Simulation summary

Within HSE06 on r²SCAN geometries, an O atom (bonded to 1 Ga and 2 Zn at 1.86 to 1.96 Å) in a-InGaZnO4 at a low density of 5.24 g/cm³ (defect-free, quenched sample 3) (remark: such values missed their lab check; a learned potential made the glass) is found to have an electric quadrupole coupling constant C_Q of the O-17 nucleus of 4.58 MHz.